a-InZnO (In:Zn = 1:1), O vacancy (charge +1; the missing O was bonded to 3 In; nearest metals In at 1.9 Å, In at 2.1 Å, In at 2.7 Å, Zn at 3.0 Å and Zn at 3.3 Å) by DFT-HSE06 (remark: not checked against measurements; a learned potential made the glass) => energy of charge state q minus the mean energy of states q−1 and q+1 (q is never stable when positive) 0.97 eV
the gas-phase ion-pair formation e⁻ + Ni(vtms)(CO)2 → Ni(vtms)(CO)⁻ + CO⁺ + e⁻, vtms: vinyltrimethylsilane by r²SCAN-D4//ωB97X-D3(BJ) (remark: not checked against measurements; the double hybrid and the other functionals disagree) => 0 K thermochemical threshold energy 14.84 eV
α-cristobalite SiO$_{2}$(101) terminated by 4.9 non-geminal single silanol groups per nm², reaction O-SiMe3* + MoO2Cl2 → O-MoO2Cl* + SiMe3Cl (inhibitor's displacement; following O-H* + SiMe3(NMe2) → O-SiMe3* + HNMe2; the grafted Si is bonded to one O of the surface), 1.63 nm² cell by ωB97M-V//r²SCAN+rVV10 (remark: not checked against measurements) => adsorption energy before reaction (negative if bound) -0.69 eV, E(separated products) − E(separated reactants) 0.18 eV, energy of the adsorbed products relative to the separated reactants, before desorption -0.41 eV, E$_{des}$ of the gaseous product 0.59 eV
a-InGaZnO (In:Ga:Zn = 3:2:1), O atom (neighbours In at 2.11 Å (which has 6 O), In at 2.15 Å (5 O), In at 2.19 Å (6 O), Zn at 2.20 Å (5 O); 3.28 Å from the defect) at an O vacancy (charge +1; the missing O was bonded to 2 In and 2 Ga; nearest metals In at 2.1 Å, Ga at 2.3 Å, In at 2.3 Å, Ga at 2.4 Å and In at 3.0 Å) by HSE06 on r²SCAN geometries (remark: not checked against measurements; a learned potential made the glass; it may ionize in a larger cell; this form is never the stable one in HSE06) => isotropic ¹⁷O hyperfine constant a$_{iso}$ -79.2 MHz, oxygen-17 principal hyperfine parameter A of smallest magnitude -71.7 MHz, principal ¹⁷O HFCC (middle in magnitude) -72.1 MHz, principal ¹⁷O HFCC (largest in magnitude) -93.8 MHz
GaMe3 adsorbed on aminated monoclinic HfO2(001), with 3.8 bridging NH2 and 3.8 bridging OH per nm², coverage 0.95 per nm², intact by r²SCAN+rVV10 (remark: the surface is metastable, as it has a lower form) => shortest adsorbate–surface Ga–O distance 2.10 Å, largest Ga-C bond length change upon adsorption 0.042 Å
bare W(100), one impact of a neutral 8 eV He atom, incident along the normal, on a line that passes 1.27 Å from W at the top and 1.01 Å from W 1.5 Å below the top, slab at 0 K, at the moment of the greatest force on the projectile by RPBE on r²SCAN geometries (remark: not checked against measurements; one trajectory, not a mean) => E$_{pot}$ relative to the resting slab plus the isolated projectile 4.73 eV
gas-phase protolysis Ru(EtCp)(dmpd) + N2H4 → Ru(NH2NH)(EtCp) + Hdmpd, Hdmpd: 2,4-dimethyl-1,3-pentadiene, dmpd: 2,4-dimethylpentadienyl by transition-state theory with Eckart tunneling on PW6B95-D3(BJ)//ωB97X-D3(BJ) (remark: the same calculation in ωB97M-V missed its lab check on rates) => log10 of the high-pressure-limit rate constant (cm³ molecule⁻¹ s⁻¹) at 100 °C -27.6, log10 of the high-pressure-limit rate constant (cm³ molecule⁻¹ s⁻¹) at 200 °C -24.9, log10 of the high-pressure-limit rate constant (cm³ molecule⁻¹ s⁻¹) at 300 °C -23.1, log10 of the high-pressure-limit rate constant (cm³ molecule⁻¹ s⁻¹) at 400 °C -21.9
O vacancy with added NH near the interface of amorphous Al$_{2}$O$_{3}$ on amorphous InGaZn$_{4}$O$_{7}$, 0.1 Å into the amorphous Al2O3 from interface 1 by HISS (remark: one site in one model; a nearby site is lower; a lower state of another sort isn't counted; a lower structure may be missing; includes a wider rearrangement of the stack; not checked against measurements) => dissociation energy into the defect plus a free NH radical (positive if bound), charge +2 conserved 2.78 eV, energy cost of removing the bound NH as a free radical when ε$_{F}$ lies at the valence band maximum (VBM) of amorphous InGaZn$_{4}$O$_{7}$ 2.78 eV, NH binding energy E$_{b}$ (vs. free radical, positive = bound, E$_{F}$ at a-InGaZn$_{4}$O$_{7}$ midgap) 2.78 eV
amorphous InGaZnO4 of low density (4.75 g/cm³), Ga atom (neighbours O at 1.82, 1.83, 1.84 and 1.88 Å; nearest metal Ga at 2.88 Å), defect-free, quenched sample 1 by DFT-r2SCAN (remark: not checked against measurements; a learned potential made the glass) => initial-state chemical shift of the Ga 1s binding energy from its mean in the defect-free film -0.28 eV
a-InGaZnO (In:Ga:Zn = 2:1:2), O atom (bonded to 2 In, 1 Ga and 1 Zn; 2.60 Å from the defect) at an O vacancy holding one H (charge -1; as H on metal; the missing O was bonded to 2 In and 2 Zn; nearest metals Zn at 2.0 Å, In at 2.1 Å, In at 2.3 Å, Zn at 2.4 Å and Ga at 2.7 Å) by LAK on r²SCAN geometries (remark: such values missed their lab check; a learned potential made the glass; it may ionize in a larger cell; metals trap two of the electrons, and in HSE06 such forms are almost never as stable as charge +1) => ¹⁷O quadrupole coupling C_Q (eQV_zz/h) -1.93 MHz
bare Ru(0001), RuO4 adsorbed on a full inhibitor layer of ethanol (bound by EtOH → C2H5O* + ½ H2; 5.7 per nm²), less one molecule per cell,, 1.57 nm² cell, gas at 10 Pa by transition-state theory on optB88-vdW//r²SCAN+rVV10 (remark: not checked against measurements; the adsorbed precursor is ionized, so this holds only at about one per cell; with estimated vibrations) => log10 θ$_{eq}$ of the intact molecule at 250 °C, neglecting reactions -1.4
gaseous Ru(EtCp)(CO)⁻, triplet, anion of: carbonyl(ethylcyclopentadienyl)ruthenium by PBE0-D3(BJ)//ωB97X-D3(BJ) (remark: the singlet is spin-contaminated, so the true gap is probably about twice this) => relative electronic energy of the singlet (triplet = 0) 0.15 eV
zb-Zn$_{0.67}$Mg$_{0.33}$O:Be with Be on 8.33% of cation sites, stress-free, one quasi-random Zn28Mg16Be4O48 cell by DFT (LDA) (remark: not checked against measurements) => total energy relative to the wurtzite structure 17.3 meV per formula unit
Si(100)-(2×1), with one OH and one H on each dimer, and every OH on the same side of the row, reaction Si-H* + aniline → Si-NHPh* + H2, 1.18 nm² cell, gas at 10 Pa by transition-state theory on HSE06-D3(BJ)//r²SCAN+rVV10 (remark: r2SCAN+rVV10 missed its lab check on sticking probabilities; with estimated vibrations) => base-10 logarithm of the unimolecular rate constant from the adsorbed state in s⁻¹ at 250 °C -4.3
glassy Ga$_{2}$O$_{3}$, H on metal at interstitial H (charge -1) by LAK on r²SCAN geometries (remark: such values missed their lab check, which had only other elements; a learned potential made the glass; some sites aren't minima in HSE06; some sites include a lasting rearrangement of the glass; most sites probably have a lower form) => arithmetic mean of the ²H C_Q magnitudes at 16 sites 0.080 MHz, min. absolute ²H QCC (C_Q, 16 sites) 0.045 MHz, max. absolute ²H QCC (C_Q, 16 sites) 0.109 MHz, 1σ scatter of absolute ²H C_Q values over 16 sites 0.017 MHz, size of the quadrupole coupling C_Q of ²H (mean over the 9 sites where it's bonded to 1 Ga) 0.082 MHz, size of the quadrupole coupling C_Q of ²H (mean over the 7 sites where it's bonded to 2 Ga) 0.078 MHz
gaseous GeMe3(SMe), name: (methanethiolato)trimethylgermane by binary-encounter-Bethe (BEB) theory on Hartree-Fock orbitals with an ωB97M-V threshold (remark: not checked against measurements) => total EI cross section (70 eV) 18.9 Å², total EI cross section (100 eV) 18.0 Å², total EI cross section (200 eV) 13.8 Å², total EI cross section (500 eV) 7.90 Å², total EI cross section (1000 eV) 4.74 Å²
a stack of MoSe2, MoSe2 and WSe2 (bottom to top) in AbA CaC BcB stacking, sites lettered from the bottom, anions in capitals, strained to a common lattice by optB86b-vdW (remark: not checked against measurements) => cell parameter a 3.293 Å, interlayer adhesion energy per interface 24.95 meV/Å², dipole potential step (upper vacuum relative to lower vacuum) 144.2 mV, out-of-plane polarization P_2D (positive upward) 1.277 pC/m
*CFO → *CO + *F over Rh(211) by r²SCAN+rVV10//rev-vdW-DF2 (remark: the same calculation in rev-vdW-DF2 missed its lab check; the saddle is mainly another motion than the bond's breaking; the slab's lower magnetic state isn't used) => forward barrier E$_{a}$,fwd, referenced to the adsorbed reactant 0.43 eV
t-ZrO$_{2}$ (100) slab in vacuum (P42/nmc, 8 cation layers), indexed on a 3.6 × 3.6 × 5.2 Å cell, with 3 × (O replaced by NH) on each face per 37 Å² cell by one-shot HSE06 on r²SCAN+rVV10 orbitals and geometries (remark: not checked against measurements; it may have no barrier to the lower form; sensitive to the arrangement of H; only metastable; the k-mesh can miss a band edge) => electron affinity χ referenced to the bulk CBM on the side with the higher vacuum level 0.63 eV, χ (bulk CBM, lower-E$_{vac}$ side) 0.55 eV
*CH$_{3}$C(CH)OH → *CH$_{3}$C(C)OH + *H over Ir(111) by optB88-vdW//rev-vdW-DF2 (remark: not checked against measurements) => reaction energy at infinite separation of the adsorbed species -0.59 eV
freestanding ZrO$_{2}$ membrane with (100) faces and 6 cation layers, derived from the polar oIII polymorph (Pca2_1), polar axis c, 1×2 cell, bare, doped with 1 Sr for Zr and 1 O vacancy per 51 Å² cell, dopants in the second cation layer by one-shot HSE06 on r²SCAN+rVV10 orbitals and geometries (remark: the same calculation in r2SCAN+rVV10 missed its lab check; includes a move of the O vacancy to the surface; the doped film is only metastable with the dopants in the middle) => segregation energy from the film's middle (negative if favorable) -0.635 eV per Sr
gas-phase dissociative electron attachment e⁻ + 1-C4H8 → allyl + CH3⁻, parent molecule: 1-butene, allyl: allyl radical by B2GP-PLYP-D3(BJ)//ωB97X-D3(BJ) (remark: not checked against measurements) => 0 K thermochemical threshold energy 3.14 eV
NbF3 adsorbed on Si-terminated NbSi2(10-12) by RPBE//rev-vdW-DF2 (remark: the same calculation in rev-vdW-DF2 missed its lab check on binding energies; the surface itself rearranges; some starts fell apart, so it may be short-lived) => ΔG$_{ads}$ (harmonic approximation, 200 °C, 10 Pa) -0.90 eV, ΔG$_{ads}$ (harmonic approximation, 300 °C, 10 Pa) -0.60 eV, ΔG$_{ads}$ (harmonic approximation, 400 °C, 10 Pa) -0.31 eV
sapphire (Al$_{2}$O$_{3}$), substitutional Gd impurity at the Al site by DD-RSH-CAM (remark: a charge may not be stable; the host's gap may be too wide; the carriers may be the host's own; 4f levels left out) => ε(1+/0) − E$_{v}$ 1.80 eV, E$_{c}$ − ε(1+/0) 8.18 eV
twin boundary on the (20$\bar{2}$1) plane of WC-structure WC by DFT-PBEsol (remark: not checked against measurements) => grain boundary energy per unit area 2.622 J/m2
a-InGaO (In:Ga = 1:5), O atom (bonded to 3 Ga; 3.99 Å from the defect) at an O vacancy holding one H (charge +1; as H on metal; the missing O was bonded to 3 Ga; nearest metals Ga at 1.8 Å, Ga at 1.8 Å, Ga at 2.2 Å, Ga at 3.5 Å and Ga at 3.9 Å) by LAK on r²SCAN geometries (remark: such values missed their lab check; a learned potential made the glass) => ¹⁷O quadrupole coupling C_Q (eQV_zz/h) 4.68 MHz
aqueous conversion of [Ga(C3H4N2)(OH)(H2O)4]²⁺ (octahedral, singlet, ligand bound by 1 ring N, protonated at ring N) to [Ga(C3H4N2)(OH)(H2O)3]²⁺ (trigonal bipyramidal, singlet, ligand bound by 1 ring N, protonated at ring N), balanced by liquid water; ligand, in any protonation state: imidazole by ωB97M-V/SMD//B3LYP-D4 with no outer waters (remark: not checked against measurements) => change in standard Gibbs free energy at 25 °C 12.1 kJ mol⁻¹
amorphous In-Zn oxide (In:Zn = 1:5), O atom (bonded to 1 In and 3 Zn at 1.91 to 2.25 Å), defect-free, quenched sample 1 by LAK on r²SCAN geometries (remark: such values missed their lab check; a learned potential made the glass) => ¹⁷O quadrupole coupling C_Q (eQV_zz/h) 2.43 MHz
binding of Br⁻ to [Co(H$_{2}$O)$_{6}$]²⁺ in aqueous solution to form [CoBr(H$_{2}$O)$_{5}$]⁺ and H$_{2}$O by PBE0-D3(BJ)/SMD//B3LYP-D4 with no outer waters (remark: the same calculation in ωB97M-V/SMD missed its lab check; the method's mean absolute error on like measurements is 8.8 log units) => log K for binding at 25 °C 5.8
gaseous Ir(EtCp)(CO)2, 10 Pa in 100 Pa of N2 by unimolecular rate theory on CCSD(T)//PBE0-D3(BJ) (remark: the same calculation in ωB97M-V missed its lab check on main-group rates; the fastest channel needs a change of spin, so may be far slower; a ground state's spin is unsure) => upper bound on the total one-step unimolecular decomposition rate constant, as log10(k/s⁻¹), at 100 °C -20.7, upper bound on the total one-step unimolecular decomposition rate constant, as log10(k/s⁻¹), at 200 °C -12.3, upper bound on the total one-step unimolecular decomposition rate constant, as log10(k/s⁻¹), at 300 °C -6.9, upper bound on the total one-step unimolecular decomposition rate constant, as log10(k/s⁻¹), at 400 °C -3.1, temperature at which the upper bound on the total single-step unimolecular decomposition rate constant reaches 0.01 s⁻¹ 435 °C
RhSi in P2$_{1}$3, #198, isolated [100] wire in vacuum, 0.46 nm in diameter,, 6 atoms per repeat, as Rh3Si3 by PBEsol on rescaled r²SCAN geometries (remark: partly reconstructed from the ideal cut) => Fermi-level DOS per atom 0.535 states/(eV atom)
gas-phase dissociative ionization e⁻ + GeCl2(OMe2) → GeCl2⁺ + Me2O + 2 e⁻ by r²SCAN-D4//ωB97X-D3(BJ) (remark: not checked against measurements) => 0 K thermochemical threshold energy 10.68 eV